First-principles data

Formula & System & Theory & Remark & min. E$_{seg}$, E(most stable segregation site) − E(most stable site in bulk Mo) [eV] \\
\hline
P at the Σ7(321)[-111] symmetric tilt GB in bcc Mo & areal solute density 1.08 atoms/nm² & GGA-PBEsol & the same calculation in r2SCAN missed its lab check & -1.55 \\